- AgMg2GaSe4 (I-42m): r²SCAN+rVV10 mass per unit volume 4.46 g cm⁻³, energy above the convex hull of competing phases 17 meV/atom, cohesive energy of the solid 3.56 eV/atom
- Pr₂CuFeO₆ (P2₁/c), element: Cu: r²SCAN+U principal component of the electric field gradient at the copper nucleus 0.25 10²¹ V/m², EFG asymmetry parameter η at Cu 0.35, ⁶³Cu nuclear quadrupole coupling constant (NQCC) 1.31 MHz, quadrupole resonance frequency ν_NQR of ⁶³Cu 0.67 MHz
- ZnGa₂GeN₄ (I4̄2m): Boltzmann equation in r²SCAN wave-like tunneling fraction of the lattice thermal conductivity at 300 K from the Boltzmann transport equation with r2SCAN 0.22 %, max-to-min anisotropy ratio of the phonon thermal conductivity at 300 K from r²SCAN BTE calculations 1.05, lattice thermal conductivity along the least conductive direction at 300 K (BTE, r2SCAN) 84.70 W/mK, r2SCAN average phonon linewidth-to-frequency ratio at 300 K 0.4 %, directionally averaged lattice thermal conductivity κL at 300 K from the r2SCAN phonon BTE 86.00 W/mK
- Cs₂HgI₄ (P2₁/m): r²SCAN+rVV10 total magnetic moment per atom 0.00 μ_B/atom